Computed values

Pd3Ir2 (001) in Immm (slab thickness = 20.3 Å) was studied in vdW-DF-cx, where its work function equals 4.93 eV.
The (100) surface of PtNiSi2 in Pmn21 (5.2 Å film) was studied in PBE, where its surface energy equals 1.53 J/m2.
A free-standing 2D crystal of ordered Ta0.5Nb0.5SSe in C2/m (number of layers: 1) was studied in LDA, where its density of states within about 0.2 eV of the Fermi level equals 0.526 states/eV per atom.
Within PBE+D3(BJ), the point defect Sc_Ta in ordered Ta0.5Nb0.5S1.5Se0.5 in P3m1 (sublattice concentration 1/4) is found to have a lattice constant a of 3.359 Å, a lattice constant c of 11.78 Å, a mean distance from the doped site to its 6 nearest neighbours of 2.542 Å and a change in volume per atom of 1.421 %.
Within HSE06, a (001)-oriented surface of sanmartinite (WZnO4) (slab thickness = 7.5 Å) is found to have an electron affinity of 4.54 eV.
A slab model of the (100) surface of Ta6C5Si (~10 Å slab cut parallel to {110} of the cubic parent structure, with Mo occupying the outermost Ta sites) was studied in r2SCAN, where its work function equals 4.30 eV.
Within r2SCAN, PbSi5Ge3C3 in Cm is found to have a mean distance from Ge to its 4 nearest neighbours of 2.346 Å and a mean distance from C to its 4 nearest neighbours of 2.101 Å.
Within r2SCAN, W2TaCN2 in Cm (remark: doubtful: it includes the strain energy of another functional's geometry) is found to have a formation energy of -0.63 eV/atom.
Si5GeN8 in Cc was studied in PBE0@PBE, where its calculated widest gap near the Fermi level equals 6.335 eV and its calculated gap between filled and empty levels equals 6.335 eV.
Within BLYP, tetragonal scheelite VBiO4 (remark: doubtful: it includes the strain energy of another functional's geometry) is found to have a formation energy of -2.03 eV/atom.
ordered Mg0.25Cd0.5Zn0.25O in P3m1 was studied in PBEsol, where its lattice constant a equals 3.396 Å, its lattice constant c equals 11.21 Å, its density equals 5.612 g/cm³, its mean distance to the nearest neighbour equals 2.041 Å and its shortest distance between two atoms equals 1.945 Å.
Within PBEsol, CrB-type ScSi is found to have a volume of 17.6 Å³/atom.
Hg2SeTe in P3m1 was studied in PBEsol, where its lattice constant a equals 4.477 Å and its lattice constant c equals 7.333 Å.
The point defect Mo_Hf in Ta2HfC3 in I4/mmm (sublattice concentration 1/5) was studied in r2SCAN, where its density of states within about 0.4 eV of the Fermi level equals 0.288 states/eV per atom.
Within PBE, Ni2MnScP2 (010) in Pmc21 (slab thickness = 13.7 Å) is found to have a density of states within about 0.2 eV of the Fermi level of 0.658 states/eV per atom, a spin polarisation near the Fermi level of -9.83 % and a largest spin moment on one atom of 3.004 μB.
A free-standing 2D crystal of ReWS4 in C2/m (2 ML) was studied in r2SCAN+D3(BJ), where its density of states within about 0.2 eV of the Fermi level equals 0.458 states/eV per atom.
Within PBEsol, a free-standing 2D crystal of SnZrPtSe6 is found to have an ionization potential of 5.67 eV.
Ni4PdCo2 in C2/m was studied in r2SCAN, where its density of states within about 0.4 eV of the Fermi level equals 1.134 states/eV per atom, its spin polarisation near the Fermi level equals -73.59 % and its largest spin moment on one atom equals 2.006 μB.
The (110) surface of NbC in F-43m (6.8 Å film) was studied in r2SCAN (remark: doubtful: it includes the strain energy of another functional's geometry), where its surface energy equals 2.08 J/m2. When NbC (Fm-3m) is measured, the mean surface energy is 2.35 J/m².
Within HSE06, the point defect Pt_Pd in PdCs2I6 in Fm-3m (sublattice concentration 1/4) is found to have a calculated widest gap near the Fermi level of 0.489 eV and a calculated gap between filled and empty levels of 0.489 eV.
Within revPBE, a free-standing 2D crystal of BiSn2Sb3Te8 in Cm (2 ML) is found to have an electron affinity of 4.27 eV.
Au4Ti (001) in I4/m (slab thickness = 5.9 Å) was studied in PBEsol, where its density of states within about 0.2 eV of the Fermi level equals 0.934 states/eV per atom.
Within PBE, ordered InP0.5As0.25Sb0.25 (010) in Cm (slab thickness = 10.9 Å) is found to have a calculated smallest direct gap of 0.716 eV.
Within PBE+D3, a free-standing 2D crystal of GeSSe in P3m1 (number of layers: 1) is found to have a formation energy of -0.14 eV/atom.